We ran hybrid DFT (HSE06) on AuMg3Pt2 in P4/mmm and found that its N(E) within ~0.4 eV of EF is 0.212 states/eV per atom.
We ran DFT (r2SCAN) on Bi2CaHf in C2/m and found that its N(E) within ~0.4 eV of EF is 0.221 states/eV per atom and its highest Γ-point phonon frequency of the simulation cell is 177.0 1/cm.
When AlCNb2 in Cm is calculated with r²SCAN+SOC, the N(E) within ~0.4 eV of EF is 0.333 states/eV per atom.
When Lu3P6YZr2 in Amm2 is calculated with r²SCAN+SOC, the N(E) within ~0.4 eV of EF is 0.254 states/eV per atom and the alloy formation enthalpy from the I4/mmm parent compounds Y2ZrP3 and Lu2ZrP3 is 3.965 meV atom⁻¹.